K6RuF12 (#148) was studied in DFT-r2SCAN, where its net magnetic moment μ equals 0.2 μB/atom.
Within DFT-r2SCAN, Mg5MnPt6 (#71) is found to have a net magnetic moment μ of 0.0 μB/atom.
CsScNpS5 (#63) was studied in r²SCAN+rVV10, where its net magnetic moment μ equals 0.4 μB/atom.
Within r²SCAN+U+rVV10, RbCo2ScCl8 (C2/m) is found to have a net magnetic moment μ of 0.0 μB/atom.
La5V3O7Se6 (#59) was studied in DFT-r2SCAN, where its net magnetic moment μ equals 0.2 μB/atom.
Mg2Zr7 (#162) was studied in DFT-r2SCAN, where its net magnetic moment μ equals 0.0 μB/atom.
RaPuCl6 (R-3) was studied in r²SCAN+rVV10, where its net magnetic moment μ equals 0.5 μB/atom.
Within r²SCAN+U+rVV10, MnSn5Br12 (#12) is found to have a net magnetic moment μ of 0.3 μB/atom.
LaAl4Am3O12 (#5) was studied in DFT-r2SCAN, where its net magnetic moment μ equals 0.3 μB/atom.
Mn2TiGa (#225) was studied in DFT-r2SCAN, where its net magnetic moment μ equals 1.2 μB/atom.
Within r²SCAN+U, LaCu3Mn4O12 (Im-3) is found to have a net magnetic moment μ of 0.5 μB/atom.
Within DFT-r2SCAN, Fe2PdPt (#123) is found to have a net magnetic moment μ of 1.8 μB/atom.
Within r²SCAN+U, CsGaNpBr6 (P312) is found to have a net magnetic moment μ of 0.3 μB/atom.
Rb3PaNp2S6 (#12) was studied in r²SCAN+rVV10, where its net magnetic moment μ equals 0.0 μB/atom.
Within DFT-r2SCAN, Sr6MgAg2 (#71) is found to have a net magnetic moment μ of 0.1 μB/atom.
Within DFT-r2SCAN, Ti3Al5 (#65) is found to have a net magnetic moment μ of 0.1 μB/atom.
Within DFT-r2SCAN, Y2Mn2Ni15 (#166) is found to have a net magnetic moment μ of 0.8 μB/atom.
MgVPt6 (P4/mmm) was studied in DFT-r2SCAN, where its net magnetic moment μ equals 0.0 μB/atom.
Within r²SCAN+rVV10, Y3Bi (P42/n) is found to have a net magnetic moment μ of 0.0 μB/atom.
Within DFT-r2SCAN, TiMnPt14 (#123) is found to have a net magnetic moment μ of 0.0 μB/atom.
BaBiOsO6 (#149) was studied in DFT-r2SCAN, where its net magnetic moment μ equals 0.1 μB/atom.
KEu(SO4)2·H2O (#14) was studied in DFT-r2SCAN, where its net magnetic moment μ equals 0.4 μB/atom.
K3TlMn2Br9 (#164) was studied in r²SCAN+U+rVV10, where its net magnetic moment μ equals 0.0 μB/atom.
Na2Mn2SiSe6 (#12) was studied in DFT-r2SCAN, where its net magnetic moment μ equals 0.7 μB/atom.
Within r²SCAN+U, NiP3O9 (#57) is found to have a net magnetic moment μ of 0.0 μB/atom.
Sr2NiRhO6 (#14) was studied in r²SCAN+U, where its net magnetic moment μ equals 0.0 μB/atom.
Within DFT-r2SCAN, Pd6CuAg (#123) is found to have a net magnetic moment μ of 0.1 μB/atom.
Within DFT-r2SCAN, V12NiSi3 (#47) is found to have a net magnetic moment μ of 0.0 μB/atom.
FeRu3Al4 (#139) was studied in DFT-r2SCAN, where its net magnetic moment μ equals 0.0 μB/atom.
C24H22CuN4O8 (P-1) was studied in r²SCAN+rVV10, where its net magnetic moment μ equals 0.0 μB/atom.
Within DFT-r2SCAN, Ce2PH2I (#164) is found to have a net magnetic moment μ of 0.0 μB/atom.
Ba2NiSbO6 (#225) was studied in r²SCAN+U, where its net magnetic moment μ equals 0.1 μB/atom.